Calculated properties

compound; symmetry; system; functional; remark; result
Si5C3Ge2; R3m; -0.5% biaxial strain in the (0001) plane; GFN1-xTB (tight binding); -; density of states N(E) averaged over approximately EF ± 0.2 eV 0.197 states/eV per atom
Ir2Pd; I4/mmm; [001] axis strained uniaxially by -3%; PBE; -; "density of states N(E) averaged over approximately EF ± 0.2 eV 1.263 states/eV per atom; elastic strain energy 10.27 meV/atom; axial stress under uniaxial loading (tensile positive) -7.762 GPa"
ordered Ag3Sn0.5Ge0.5; Pmm2; -; revPBE; -; density of states N(E) averaged over approximately EF ± 0.2 eV 0.278 states/eV per atom
HgI; P63mc; -; rev-vdW-DF2; doubtful; "density of states N(E) averaged over approximately EF ± 0.2 eV 0.451 states/eV per atom; average Fermi velocity 3.277 10⁵ m/s"